First-principles data

With r²SCAN, we obtain for orthorhombic Au₂Nb₃Ta in Amm2, orthorhombic (lattice parameters set to TaMo₃Au₂ values) (remark: without LO-TO splitting) a maximum zone-center phonon frequency (no LO-TO splitting) of 258 cm⁻¹.
With MACE-MPA-0 (machine-learned potential), we obtain for ZrCoZn in Cmcm (+0.8% uniaxial strain along [001]) (remark: without LO-TO splitting) a maximum zone-center phonon frequency (no LO-TO splitting) of 226 cm⁻¹.